Task: estimate the DFT (r2SCAN) result for an interstitial Fe atom (Fe_{i}) in C (Fd-3m) (q = -2).
Answer: distance from Fe to C (the 5th to 6th nearest C) 1.85 Å, stretching force constant between Fe and C (the 5th to 6th nearest C) 19.2 eV/Å², distance from Fe to C (the 7th nearest C) 1.87 Å and stretching force constant between Fe and C (the 7th nearest C) 16.5 eV/Å²